Calculated properties

Crystal; Theory; Remark; Energy change of the surface reaction, each species adsorbed on its own [eV]
*N2H4 + *Cl → *NH2NH + *HCl on Ir(111); optB88-vdW//rev-vdW-DF2; not checked against measurements; 0.81